PBEsol on rescaled r2SCAN geometries gives cleavage through a sheet of O on Si sites in the (001) plane of MoSi2 in I4/mmm (C11b structure, 2.44 O per nm² or 1 per 4 primitive cells of the plane, neutral cell, cut between atomic planes 1.33 Å apart, with Si outermost on both sides) (remark: not checked against measurements) a change in unrelaxed cleavage energy per O atom with respect to the pristine crystal of -2.20 eV, a peak cohesive stress in unrelaxed cleavage, approximated by the stress at r2SCAN's peak-stress opening of 30.7 GPa and a peak traction change Δσ_max/σ_max,0 relative to the pure crystal (estimated at the r²SCAN peak opening) of -14.5 %.